At the r²SCAN+rVV10 level, BeCO3 [Cc] shows a formation energy of -2.01 eV atom⁻¹. When BeCO3 (phase not stated) is measured, the formation enthalpy is -245 kcal/mol (298.15 K).
At the HSE06, on the structure from r²SCAN level, cubic MgO₄Sc₂ [Fd3̄m] shows an ε_∞ (HSE06) of 3.46.
At the r²SCAN+rVV10 level, orthorhombic AsPbPd₄Sb₂ [Imm2] shows an atomic volume of 19.8 Å^3/atom.
According to r²SCAN+rVV10, tetragonal CdGeHgTe₄ [I4̄] (remark: without LO-TO splitting) has a highest-frequency Γ mode without LO–TO splitting of 233 cm⁻¹.